r2SCAN meta-GGA gives monoclinic Ir3 O14 Pb4 Pt1 (space group #12) a formation energy of -1.03 eV per atom.

r2SCAN+rVV10 predicts that Zr4Ni4Sn3Sb (space group P-43m) has a formation energy of -0.77 eV per atom.

r2SCAN+U gives monoclinic Cr1 Cu1 Mn2 O6 (space group #12) a formation energy of -1.75 eV per atom.

r2SCAN meta-GGA predicts that CaPtSi (space group P213) has a formation energy of -1.07 eV per atom.

HSEsol gives monoclinic Al3 S1 Te2 (space group #8) a formation energy of -0.63 eV per atom.

r2SCAN+rVV10 predicts that Al4Sb2Te2Se (space group Cc) has a formation energy of -0.47 eV per atom.

r2SCAN+rVV10 predicts that orthorhombic O6 Pb2 Ti1 (space group #60) has a formation energy of -1.81 eV per atom.

r2SCAN meta-GGA predicts that Ta3Hg2C2 (space group R-3m) has a formation energy of -0.38 eV per atom.